Formula & Space group & Method & Result \\
\hline
RbBaFe$_{2}$Br$_{8}$ & P$\bar{1}$ & r2SCAN+U+rVV10 & average Bader charge of Rb 0.89 e; average Bader charge of Ba 1.61 e; average Bader charge of Fe 1.31 e; average Bader charge of Br -0.64 e \\
Pd$_{8}$AgAs$_{2}$ & Cm & r²SCAN & average Bader charge of Pd -0.08 e; average Bader charge of Ag 0.13 e; average Bader charge of As 0.25 e \\
Sr4InN & Cmcm & r2SCAN+rVV10 & average Bader charge of Sr 1.18 e; average Bader charge of In -2.68 e; average Bader charge of N -2.05 e \\
Ca2Pd4GaSb3 & P-4m2 & r²SCAN & average Bader charge of Ca 1.45 e; average Bader charge of Pd -0.74 e; average Bader charge of Ga 0.28 e; average Bader charge of Sb -0.08 e \\
Ba$_{5}$Mg$_{4}$Ag & P4/mmm & r²SCAN & average Bader charge of Ba 0.95 e; average Bader charge of Mg -0.87 e; average Bader charge of Ag -1.23 e \\
CuInHfTe$_{3}$ & P2$_{1}$/m & r2SCAN+rVV10 & average Bader charge of Cu 0.14 e; average Bader charge of In 0.58 e; average Bader charge of Hf 1.80 e; average Bader charge of Te -0.84 e \\
Na2NpO4 & Pbam & r2SCAN+U & average Bader charge of Na 0.89 e; average Bader charge of Np 2.79 e; average Bader charge of O -1.14 e \\
C14H19N3O3 & P21 & r2SCAN+rVV10 & average Bader charge of C 0.37 e; average Bader charge of H 0.14 e; average Bader charge of O -1.28 e; average Bader charge of N -1.33 e \\